DFT results

Crystal & Symmetry & System & Method & Remark & Result \\
\hline
amorphous indium gallium zinc oxide with an atomic ratio of In:Ga:Zn = 5:1:3 & - & Zn atom (bonded to 4 O; to 5 O without the defect; 2.26 Å from the defect) at an O vacancy holding two H (charge +2; as one H on metal and a hydroxyl; the missing O was bonded to 2 In and 1 Zn; nearest metals In at 2.0 Å, In at 2.1 Å, Zn at 2.3 Å, In at 3.2 Å and Zn at 3.3 Å) & r2SCAN meta-GGA & such values missed their lab check; a learned potential made the glass & C_Q(⁶⁷Zn) -27.2 MHz; EFG asymmetry parameter η 0.66 \\
SiHF-Si bond cleavage on model Si(100) (edge of a Si10 cage, H caps, etchant: OH⁻, solvent: water) & - & with 3 extra explicit water molecules and 1 M etchant, via an associative route & ωB97M-V/SMD//B3LYP-D4 & this method missed its lab check; no saddle was found, so a constrained structure stands in for it & G$_{rel}$ of the second TS (Si–Si bond rupture, 25 °C, zero at the isolated reactants) -19.9 kJ/mol \\
dizirconium silicide (Zr$_2$Si) & I4/mcm & Zr-rich by 0.2 at.% & PBEsol + transition-state theory with r2SCAN vibrations & the same calculation in r2SCAN missed its lab check on diffusion in compounds; a lower path may exist & in-plane (basal) diffusion activation energy Q at 300 °C for net transport of entire formula units (not tracer diffusion) 5.07 eV; log10 of the mass-transport (not tracer) diffusion coefficient of whole formula units in cm²/s at 100 °C in the basal plane -71.8; log10 of the mass-transport (not tracer) diffusion coefficient of whole formula units in cm²/s at 300 °C in the basal plane -47.8; log10 of the mass-transport (not tracer) diffusion coefficient of whole formula units in cm²/s at 400 °C in the basal plane -41.2 \\
gallium(III) antimonide (GaSb) & F$\bar{4}$3m & anti-phase boundary on the (112) plane, arithmetic mean for a pair of non-equivalent boundaries & LDA on r2SCAN geometries & not checked against measurements; the two boundaries charge each other, so it depends on their spacing & planar fault energy 268 mJ/m² \\
clean C54-TiSi$_2$(001) & - & C atom (bonded to 3 H and Si; one of 2 alike) of intact adsorbed SiMe2(NMe2)2, 0.64 nm⁻² coverage & PBEsol ΔSCF on r2SCAN+rVV10 geometries & not checked against measurements; the thin slab distorts; the surface is metastable, as it has a lower form; the hole is probably overscreened in this small cell & C 1s core-level shift relative to C bonded to 3 H and Si in gas-phase SiMe2(NMe2)2 after adding the work function of the adsorbate-free surface -0.70 eV \\
a Si dangling bond (backed by two Ge and one O) near the interface of HfO2/SiO2 on Si0.75Ge0.25(001) strained to Si & - & 0.4 Å into the Si0.75Ge0.25 from interface 4, the lower (001) face of Si0.75Ge0.25 against SiO2, total charge 0, reaction: among the atoms of Si-H + HCl, a step that breaks Si-H, O-H and Hf-Cl and forms Si-Cl and H-H & HISS & one path at one site in one model; a more direct path may be much lower; the products have a lower arrangement; not checked against measurements & back-reaction barrier, E$_b$,rev 1.21 eV \\
gas-phase reaction Al(C2H5)2(EtCp) → AlH(C2H5)(EtCp) + C2H4 & - & - & rev-vdW-DF2//PBE0-D3(BJ) & the same calculation in ωB97M-V missed its lab check & heat of reaction, ΔH, at 298 K 106.7 kJ/mol \\
an adlayer of CN on Al-terminated γ-TiAl(110) & - & 1.37 nm² cell & r2SCAN+rVV10//rev-vdW-DF2 & not checked against measurements; the surface itself rearranges; at best metastable in rev-vdW-DF2; may be far too high, as forms that rebuild the surface were set aside; the slab's lower magnetic state isn't used & adlayer energy of formation normalized per adsorbate, 14.6 adsorbates per nm², reference gases CH$_4$, NH$_3$ and H$_2$ 1.81 eV \\
MeSH adsorbed on amorphous HfO2 with 6.7 OH per nm² & - & molecular adsorbate, areal density 0.84 nm⁻² & ωB97M-V//r2SCAN+rVV10 & not checked against measurements; one small patch, and a learned potential made the glass & electronic adsorption energy ΔE$_{ads}$, exothermic negative -0.89 eV \\
amorphous Ga-Zn oxide (Ga:Zn = 5:1) & - & O atom (of a hydroxyl; neighbours Ga at 1.88 Å (which has 4 O), Ga at 2.00 Å (5 O); H at 0.975 Å; 0.97 Å from the defect) at interstitial H (charge -1; as a hydroxyl; nearest metals Ga at 2.4 Å, Ga at 2.6 Å, Ga at 2.6 Å, Ga at 2.8 Å and Zn at 2.8 Å) & r2SCAN meta-GGA & such values missed their lab check; a learned potential made the glass; it may ionize in a larger cell; metals trap two of the electrons, and in HSE06 such forms are almost never as stable as charge +1; includes a lasting rearrangement of the glass & ¹⁷O C_Q 7.07 MHz; EFG asymmetry parameter η 0.64 \\
the aqueous cleavage of the Si-O bond of Si(OH)3-OB(OH)2 (a cluster model of borosilicate glass) by water & - & 3 further explicit waters, in pure water, associative path & ωB97M-V/C-PCM//B3LYP-D4 & this method missed its lab check; the change with temperature is unreliable & log10 of the pseudo-first-order Eyring rate constant per bond in s⁻¹ at 80 °C in pure water -1.3; log10 of the pseudo-first-order Eyring rate constant per bond in s⁻¹ at 160 °C in pure water -0.6 \\
reaction TiI₄* + H* → TiI₃* + HI* on Al-terminated Al₃Ti(110) & - & - & harmonic transition-state theory on optB88-vdW//rev-vdW-DF2 & the same calculation in rev-vdW-DF2 missed its lab check on barriers; probably too high; only an estimate, as no saddle converged & log10 of the forward rate constant in site⁻¹ s⁻¹ at 200 °C and unit coverages -3.1; log10 of the forward rate constant in site⁻¹ s⁻¹ at 300 °C and unit coverages 0.1; log10 of the forward rate constant in site⁻¹ s⁻¹ at 400 °C and unit coverages 2.4; log10 of the reverse rate constant in s⁻¹ at 300 °C, per site at unit coverages 10.3 \\
Cu$_2$O(100) model of the Cu native oxide, with 5.6 bridging OH sites per nm² & - & reaction [C2H5O]* + Ru(EtCp)2 → EtCp* + [C2H5O]Ru(EtCp) (Ru(EtCp)2 = bis(ethylcyclopentadienyl)ruthenium) at a full inhibitor layer of ethanol (bound by EtOH + OH* → C2H5O* + H2O; 5.6 per nm²), less one molecule per cell,, 1.43 nm² surface unit cell, gas-phase pressure of 10 Pa & transition-state theory on optB88-vdW//r2SCAN+rVV10 & not checked against measurements; from a constrained structure, not a true saddle; the final products' energy is unknown; with estimated vibrations & log10(r$_{net}$ / s⁻¹) per site at 150 °C, competing reactions neglected -46.7; log10(r$_{net}$ / s⁻¹) per site at 250 °C, competing reactions neglected -37.9; log10(r$_{net}$ / s⁻¹) per site at 350 °C, competing reactions neglected -31.8 \\
L12 Al3Sc(111) / one sheet of graphene / L12 Al3Sc(111) junction & - & listed from the bottom up, matched at 3:16:3 surface cells, strained by up to 0.9%, each crystal's close-packed rows turned from the last one's by 30° then 30°, the two leads aligned, taking the sheet's zigzag rows & vdW-DF-cx & the same calculation in r2SCAN missed its lab check; an idealized interface & work of adhesion (between the graphene and the upper Al3Sc) 0.38 J/m² \\
wurtzite ZnO with Ca on 16.7% of the cation sites & - & stress-free, one quasi-random Zn40Ca8O48 cell, single domain & HSE06 hybrid DFT & the same calculation in r2SCAN+rVV10 missed its lab check & piezoelectric charge coefficient (d33) 19.1 pm/V; piezoelectric charge coefficient (d31) -8.3 pm/V; piezoelectric charge coefficient (d15) -10.1 pm/V; effective piezoelectric coefficient d33,f of a clamped film along c 8.82 pm/V \\
gas-phase dissociative ionization e⁻ + SnMeI2 → SnI2⁺ (rearranged) + CH3 + 2 e⁻ & - & - & PBE0-D3(BJ)//ωB97X-D3(BJ) & not checked against measurements & thermodynamic energy threshold E$_{thr}$ at 0 K 9.75 eV \\
gas-phase reaction H2O + SiH(NH2)3 → H2 + Si(OH)(NH2)3 & - & second reactant: a molecular model of a hydride on nitride; surface modeled: silicon nitride & ωB97M-V//ωB97X-D3(BJ) & not checked against measurements & enthalpy barrier at 298 K with respect to the free reactants on the singlet potential energy surface 115.7 kJ/mol \\
gas-phase dissociation Hf(NMe2)(OH)2 → Hf(OH)2 + NMe2 & - & - & B2GP-PLYP-D3(BJ)//ωB97X-D3(BJ) & not checked against measurements & BDE(0 K) 3.84 eV \\
layer of atomic F on the Ru(0001) surface & - & 10.5 F atoms per nm² & RPBE on rescaled rev-vdW-DF2 geometries & the same calculation in rev-vdW-DF2 missed its lab check on pure metals & mean adsorption energy per F atom (F taken from gaseous HF minus ½ H2, negative if exothermic) 0.04 eV \\
decomposition of surface-bound CH$_2$C(O)CHC(CH$_2$)O to surface-bound CH$_2$C(O)CHC(CH)O and hydrogen adatom on Mo(111) & - & - & harmonic transition-state theory on RPBE//rev-vdW-DF2 & - & lg(k$_{fwd}$/s⁻¹) at 200 °C 3.9; lg(k$_{fwd}$/s⁻¹) at 300 °C 5.5; lg(k$_{fwd}$/s⁻¹) at 400 °C 6.7; log10 of the reverse rate constant in s⁻¹ at 300 °C, per site at unit coverages 4.7 \\
two-atom system of uncharged He and Y in free space & - & best candidate found for the electronic ground state & scalar-relativistic r2SCAN & - & energy of the next electron configuration found above the lowest at 0.07 Å separation 0.64 eV; energy of the next electron configuration found above the lowest at 0.1 Å separation 0.62 eV; energy of the next electron configuration found above the lowest at 0.125 Å separation 0.06 eV; energy of the next electron configuration found above the lowest at 0.15 Å separation 0.11 eV; energy of the next electron configuration found above the lowest at 0.2 Å separation 0.10 eV; energy of the next electron configuration found above the lowest at 0.25 Å separation 0.25 eV \\
otherwise H-covered InN(0001)-2×2 with N adatoms & - & reaction CH3* → CH3(g) (desorption of a radical) at a surface N adatom, a neighbouring In bears H, 1.30 nm² cell & HSE06-D3(BJ)//r2SCAN+rVV10 & not checked against measurements & desorption energy (E$_{des}$) 3.93 eV \\
single Sn atom on freestanding 1H-WSe$_2$ monolayer with an Se divacancy formed by removing the top and bottom Se atoms of one column & - & - & HSE06+rVV10 on r2SCAN+rVV10 geometries & not checked against measurements & penetration barrier through the sheet from the landing site 2.80 eV \\
single Cu adatom on Ag(1 ML, pseudomorphic)/Pt(111) & - & - & DFT (PBEsol) & the added element's arrangement is assumed & d(ad–Ag), shortest, most stable site 2.51 Å; vertical adatom height in the most favourable adsorption site, referenced to the clean surface's outermost atom 1.90 Å; Bader charge in the most favourable adsorption site 0.11 e; unsigned Hirshfeld spin moment of the adatom in its ground-state adsorption site 0.00 μ_B; ΔE(hcp − fcc) 0.015 eV \\